Compound & Case & Method & Remark & Initial-state Zn 1s binding-energy shift (relative to its element's mean in the defect-free film) [eV] & Initial-state Zn 1s binding-energy shift (relative to the same atom without the defect) [eV] \\
\hline
amorphous InGaZnO4 of low density (5.24 g/cm³) & Zn atom (bonded to 4 O; 3.81 Å from the defect) at interstitial H (charge +1; as a hydroxyl; nearest metals Ga at 2.4 Å, Zn at 2.5 Å, Ga at 2.7 Å, Ga at 3.4 Å and Zn at 3.5 Å) & r²SCAN & not checked against measurements; a learned potential made the glass; without the cell's charged background, about 0.2 eV higher per unit of positive charge; with the core hole its sign may differ & 0.65 & 0.01 \\